Simulation summary

- tetragonal TaNbRu6 intermetallic [P4/mmm]: optB88-vdW (remark: doubtful: it includes the strain energy of another functional's geometry) ΔH_mix relative to NbRu3 (Pm-3m) and TaRu3 (Pm-3m) -0.914 meV atom⁻¹